DFT results

Compound  Space group  Case  Functional  Remark  Result  measured
C4H2N2O4  P21/c  at 4.5 GPa  r2SCAN+D3(BJ)  -  computed E_gap 2.3 eV  -
CoNiAgAl3  P4mm  -  hybrid DFT (HSE06)  doubtful: it includes the strain energy of another functional's geometry  energy measured from that of the I4/mmm ordering with an unlike-pair fraction of 100% -91.07 meV per atom  -
ordered Hf0.5Ti0.5O2  Pm  at the lattice parameters of HfZrO4  PBEsol+DMFT  -  computed E_gap 3.5 eV  Hf0.5Ti0.5O2 (orthorhombic, Pbcn): optical gap = 3.42 eV (film, annealed, indirect allowed transition, XPS Hf:Ti 0.38:0.62, optical absorption)
Cr2Fe  Fmmm  -  AM05  -  DOS near EF (about ±0.2 eV) 0.877 states/eV per atom; average Fermi velocity 3.741 10⁵ m/s; spin polarisation in the vicinity of the Fermi level 9.20 %; maximum atom-resolved spin moment 1.854 Bohr magnetons  -